First-principles data

CrP2Se6 (space group R3) (at 600 K) was studied in r²SCAN+rVV10 (remark: metallic, and in good metals electrons carry most of the heat; the lattice part leaves out scattering by electrons, so may be too high), where its a-axis lattice thermal conductivity of a single 100 nm grain equals 1.7 W/mK, its lattice contribution to the thermal conductivity along b within one grain of size 100 nm equals 1.7 W/mK and its grain-interior phonon thermal conductivity parallel to c at 100 nm grain size equals 0.37 W/mK.
CaFeO2Cl (space group C2/m) (at 300 K) was studied in r²SCAN+U, where its a-axis lattice thermal conductivity of a single 100 nm grain equals 3.8 W/mK, its lattice contribution to the thermal conductivity along b within one grain of size 100 nm equals 5.5 W/mK and its grain-interior phonon thermal conductivity parallel to c at 100 nm grain size equals 1.8 W/mK.
Ba₂YGaTe₅ (space group Cmc2₁) (at 300 K) was studied in r²SCAN+rVV10, where its a-axis lattice thermal conductivity of a single 100 nm grain equals 2.0 W/mK, its lattice contribution to the thermal conductivity along b within one grain of size 100 nm equals 0.43 W/mK and its grain-interior phonon thermal conductivity parallel to c at 100 nm grain size equals 0.70 W/mK.
Within r²SCAN+rVV10, ZnAl₂TeSe₃ (space group P1) (at 300 K) is found to have an a-axis lattice thermal conductivity of a single 100 nm grain of 3.9 W/mK, a lattice contribution to the thermal conductivity along b within one grain of size 100 nm of 3.9 W/mK and a grain-interior phonon thermal conductivity parallel to c at 100 nm grain size of 4.5 W/mK.
Within r²SCAN+rVV10, CsPdTe (space group C2/m) (at 300 K) (remark: metallic, and in good metals electrons carry most of the heat; the lattice part leaves out scattering by electrons, so may be too high) is found to have an a-axis lattice thermal conductivity of a single 100 nm grain of 0.39 W/mK, a lattice contribution to the thermal conductivity along b within one grain of size 100 nm of 1.3 W/mK and a grain-interior phonon thermal conductivity parallel to c at 100 nm grain size of 0.36 W/mK.
SrPd(SeO₃)₂ (space group C2/c) (at 300 K) was studied in r2SCAN, where its a-axis lattice thermal conductivity of a single 100 nm grain equals 1.4 W/mK, its lattice contribution to the thermal conductivity along b within one grain of size 100 nm equals 2.8 W/mK and its grain-interior phonon thermal conductivity parallel to c at 100 nm grain size equals 1.9 W/mK.
AgPN₂ (space group I4̄2d) (at 300 K) was studied in r2SCAN, where its a-axis lattice thermal conductivity of a single 100 nm grain equals 8.1 W/mK, its lattice contribution to the thermal conductivity along b within one grain of size 100 nm equals 8.1 W/mK and its grain-interior phonon thermal conductivity parallel to c at 100 nm grain size equals 7.7 W/mK.
Li4As2O7 (space group P-1) (at 300 K) was studied in r2SCAN, where its a-axis lattice thermal conductivity of a single 100 nm grain equals 4.5 W/mK, its lattice contribution to the thermal conductivity along b within one grain of size 100 nm equals 4.4 W/mK and its grain-interior phonon thermal conductivity parallel to c at 100 nm grain size equals 4.0 W/mK.